Computed values

With r2SCAN+rVV10, we obtain for CsRb2PaS4 (space group C2/m) a closest Pa–S contact distance of 2.56 Å, a closest Rb–S contact distance of 3.23 Å and a closest Cs–S contact distance of 3.38 Å. Calculations on the 119Sn nuclear gamma resonance (NGR) spectrum of Ir2SnSi2 (space group I4/mmm) with r2SCAN yield a Sn Mössbauer shift δ (w.r.t. CaSnO3 or SnO2) of 2.23 mm/s, a QS(Sn) of -0.62 mm/s, a Sn-site V_zz of 7.42 ×10²¹ V/m² and an EFG asymmetry (Sn) of 0.00. Calculations on C36H16N4O2 (space group P-1) with r2SCAN+rVV10 yield an elastic stiffness C24 of 4.5 GPa, an elastic stiffness C25 of 0.9 GPa, an elastic stiffness C26 of 2.1 GPa, an elastic stiffness C34 of 0.8 GPa, an elastic stiffness C35 of -3.8 GPa and an elastic stiffness C36 of 3.3 GPa. Calculations on YNi2Ge3 (space group I4/mmm) with r2SCAN yield a mean atomic volume of 16 Å3/atom. With r2SCAN shifted to the HSE06 gap, we obtain for CdZnSeS (space group P3m1) a calculated offset of the absorption onset above the band gap of 0.04 eV, a direct absorption onset at α = 10 μm⁻¹ of 3.61 eV, an α_direct at λ = 589 nm of 0.00 per μm and an ideal solar cell efficiency η (thickness L = 0.5 μm, direct absorption) of 16.2 %. With r2SCAN+rVV10, we obtain for Ba3Pt4Sb4 (space group Immm) an average Bader charge of Ba of 1.33 e, an average Bader charge of Pt of -1.04 e and an average Bader charge of Sb of 0.05 e. With r2SCAN, we obtain for ordered Y3SiSe0.5S1.5 (space group C2/m) a formation energy from the elements of -1.8 eV/atom. With r2SCAN, we obtain for Y3Ga5 (space group Pnma) an electronic DOS at the Fermi energy of 0.46 per eV per atom. Calculations on Ca2Sn2Bi (space group P4/mbm) with r2SCAN+rVV10 yield a Ca-site V_zz of 1.93 ×10²¹ V/m², an EFG asymmetry (Ca) of 0.71, a magnitude of C_Q(Ca) of 1.90 MHz, a position of the highest-frequency peak in the calcium NQR spectrum of 0.386 MHz, a Sn-site V_zz of -16.5 ×10²¹ V/m² and an EFG asymmetry (Sn) of 0.11. Calculations on MoPt2 (space group I4/mmm) with r2SCAN yield a reflectivity at 450 nm of 57 %, a reflectivity at 550 nm of 63 %, a reflectivity at 633 nm of 69 % and a reflectivity at 650 nm of 69 %. With HSE06, we obtain for Cs2RbCoF6 (space group Immm) a calculated bandgap of 4.2 eV. With r2SCAN, we obtain for Ca8PtN4 (space group F-43m) a 5d orbital population per Pt atom (occupied states) of 9.6, an occupied Pt 5d band center relative to the valence band maximum of -2.79 eV, a 2p orbital population per N atom (occupied states) of 4.9 and an occupied N 2p band center relative to the valence band maximum of -1.71 eV. With r2SCAN+U, we obtain for Rb2TlNpF8 (space group I-4m2) a Tl-site V_zz of -3.02 ×10²¹ V/m², an EFG asymmetry (Tl) of 0.00, a F-site V_zz of 6.85 ×10²¹ V/m² and an EFG asymmetry (F) of 0.30. Calculations on Mn4Nb2O9 (space group P-3c1) with r2SCAN+U yield a spacing between the uppermost valence band and the next one of like spin of 0.00 eV. Calculations on Li2CaNpBr8 (space group P-1) with r2SCAN+U yield a mean atomic volume of 32 Å3/atom. With r2SCAN, we obtain for Fe8Ir (space group I4/mmm) a nearest-neighbour Fe–Fe distance of 2.44 Å and a closest Fe–Ir contact distance of 2.55 Å. With r2SCAN, we obtain for Na2SnTeO6 (space group P-31c) an electron effective mass for density of states calculations of 0.43 m_0, a conduction-band effective DOS at 300 K of 7.2e+18 per cm³, an energy separation to the next conduction band of 0.76 eV, an effective hole mass of 13 m_0, a valence-band density-of-states effective mass of 23 m_0 and a VB effective density of states at 300 K of 2.8e+21 per cm³. Calculations on Tl4As2O7 (space group P-3m1) with r2SCAN yield a 4p orbital population per As atom (occupied states) of 1.2, an occupied As 4p band center relative to the valence band maximum of -4.89 eV, a 2p orbital population per O atom (occupied states) of 4.9 and an occupied O 2p band center relative to the valence band maximum of -2.62 eV. Calculations on Ce2HfVN5 (space group Cmc21) with r2SCAN yield a plasma energy ħω_p of 1.44 eV, a root-mean-square Fermi velocity of 1.38 ×10⁵ m/s, a resistivity–mean free path product (ρλ) of 41.5 ×10⁻¹⁶ Ω m², a minimum plasma energy ħω_p of 0.54 eV, a largest principal value of ω_p of 1.95 eV and a product of bulk resistivity and mean free path (ρ_0λ) along the optimal axis of 21.6 ×10⁻¹⁶ Ω m². With r2SCAN, we obtain for MnAgZn (space group P4/nmm) a manganese 3d density of states at the Fermi energy per eV per manganese atom of 0.53, a silver 4d density of states at the Fermi energy per eV per silver atom of 0.038 and a zinc 3d density of states at the Fermi energy per eV per zinc atom of 0.009. With r2SCAN, we obtain for breithauptite (NiSb) (space group P63/mmc) a dip position in the reflection spectrum of 450 nm and a reflectance at the dip of 34 %. With r2SCAN+rVV10, we obtain for K2NaSmCl6 (space group P2_1/c) a closest Sm–Cl contact distance of 2.69 Å, a closest Na–Cl contact distance of 2.74 Å and a closest K–Cl contact distance of 3.10 Å. With r2SCAN, we obtain for Pd9CuAl2 (space group P4/mmm) an unscreened Drude plasma frequency ħω_p of 4.49 eV, a minimum unscreened ħω_p over polarizations of 4.25 eV, a −Re(ε)/Im(ε) at a wavelength of 633 nm of 0.45, a fraction of incident sunlight absorbed by an opaque specimen of 32 %, a visible light transmittance of a 10 nm film of 23 % and a hyperbolic bandwidth of 0.00 eV. With r2SCAN, we obtain for Tl2GeF6 (space group P-3m1) a calculated direct band gap of 5.33 eV and a calculated band gap including spin-orbit coupling of 5.08 eV. With r2SCAN+U, we obtain for MgTi2O4 (space group P1) a VBM offset between the two spin channels of 0.05 eV and an opposite-spin CBM relative to the overall CBM of 0.15 eV. With r2SCAN, we obtain for Zr6NiSn2 (space group P-62m) an imaginary part of the interband dielectric function at 0.5 eV of 51, an imaginary part of the interband dielectric function at 0.75 eV of 29, an imaginary part of the interband dielectric function at 1 eV of 22, an imaginary part of the interband dielectric function at 1.25 eV of 29, an imaginary part of the interband dielectric function at 1.5 eV of 28 and an imaginary part of the interband dielectric function at 2 eV of 17. With r2SCAN, we obtain for CaPt2InSn (space group P2_1/m) a reflectivity at 450 nm of 52 %, a reflectivity at 550 nm of 64 %, a reflectivity at 633 nm of 67 % and a reflectivity at 650 nm of 68 %. Calculations on NbNi2Ru (space group P4/mmm) with r2SCAN yield a Nb local moment of -0.06 μ_B, a Ni local moment of 0.29 μ_B and a Ru local moment of 0.15 μ_B. Calculations on ZrPd2Au2 (space group C2/m) with r2SCAN yield a density of states at the Fermi energy including spin-orbit interaction of 0.45 per eV per atom. Calculations on AgAu4In (space group Cmmm) with r2SCAN yield a color coordinate L* of 91, an a* of -3, a color parameter b* of 17 and a C* (CIELAB color) of 17. Calculations on Hf10VSnSb4 (space group I422) with r2SCAN yield a magnitude of m_s(V) with SOC of 1.50 μ_B. With r2SCAN, we obtain for Ti2Pt2Zn (space group P4/mbm) a reflectivity at 450 nm of 54 %, a reflectivity at 550 nm of 57 %, a reflectivity at 633 nm of 60 % and a reflectivity at 650 nm of 61 %.